First-principles data

WCrSr₂O₆ (space group C2/m) by r²SCAN+U => mass per unit volume 6.94 g/cm^3, energy relative to competing phases 15 meV atom⁻¹
RhLaH (space group Cmcm) by r2SCAN => net spin moment 0.00 μB per atom
(210) MoNb₃ surface (space group Fm-3m) by r2SCAN => work function φ 3.95 eV
(103) Ir₂LaAs₂ surface (space group P4/nmm) by r²SCAN+rVV10 => work function φ 3.98 eV
Ga₃InO₆ (space group P-1), P interstitial defect by the study of a defect (r²SCAN, against HSE06's band edges) => defect formation energy E_f (E_F at midgap, most favorable chemical potentials) -0.25 eV, energy to form the interstitial from its elemental reservoir at a mid-gap Fermi level -1.59 eV
La2Te2S (space group Cmc21) by G0W0 with spin-orbit coupling => calculated energy gap 2.13 eV
wurtz-stannite CdLi₂SiS₄ by the study of doping limits (r²SCAN, against HSE06's band edges) => n-type Fermi-level pinning position below the conduction band edge 1.06 eV, p-type doping limit above the VBM 0.96 eV, max(n-type doping limit below CBM, p-type doping limit above VBM) 1.06 eV
Zr₂S₃ (space group C2/m) by r²SCAN+rVV10 => mass per unit volume 4.57 g/cm^3, energy relative to competing phases -12 meV atom⁻¹, atomization energy per atom 6.13 eV/atom, N(E_F) 0.46 per eV per atom [measured: Zr2S3 (cubic): density 4.29 g/cm³ (theoretical density)]
scheelite-type LuVO4 (space group I41/a), (211) surface by r2SCAN => surface energy 1.06 J/m²
Mn5Ga3 (space group Cmmm) by r2SCAN => maximum local moment m_max 3.56 μB, magnetisation μ_0M 0.00 T, absolute DOS spin polarization at E_F 0.00 %, lowest energy among non-FM spin configurations, referenced to FM -60 meV per magnetic atom
K₂Te₃ (space group Pnma) by r²SCAN+rVV10 => lowest formation energy of an A_B + B_A antisite defect pair 1.34 eV
(01-15) Cu₄BaP₂ surface (space group R-3m) by r2SCAN (remark: perhaps lowered by a distortion) => surface energy 0.81 J/m²
(110) cubic double perovskite TaYbBa₂O₆ surface by r2SCAN => surface energy 1.46 J/m²
Mg₄NaP₃ (space group R-3m), H interstitial defect by r2SCAN (remark: in a cell of 24 atoms) => effective volume of one added hydrogen atom 2.8 Å3
RuMn₃ (space group Cmcm) by r2SCAN => G-modulus 59 GPa, modulus of elasticity 152 GPa
Pt₈Zr (space group I4/mmm) by r²SCAN+rVV10 => average volume per atom 15.5 Å³/atom